DFT results

crystal & system & functional & mean net Bader charge of Al [e] & mean net Bader charge of B [e] & mean net Bader charge of N [e] \\
\hline
wurtzite AlN with B on 16.7% of the cation sites, with the dopants confined to every second basal plane & stress-free, Al40B8N48 cell & r2SCAN+rVV10 & 2.50 & 2.21 & -2.45 \\